Simulation summary

- bare NiSi(010), in the setting Pnma, whose b is the shortest axis, Ge atom (bonded to 4 Cl, and to Si of the surface) of intact adsorbed GeCl4, coverage 0.89 per nm²: RPBE ΔSCF on r2SCAN+rVV10 geometries (remark: not checked against measurements; the thin slab distorts; the surface is metastable, as it has a lower form; partly dissociated, with a bond stretched by over 18%; a 3p hole stands in for the 3d one; at best metastable, as a reacted form is lower) EB(Ge 3d5/2) + Φ(adsorbate-free surface) − EB(Ge 3d5/2 of Ge bonded to 4 Cl in gas-phase GeCl4) -4.24 eV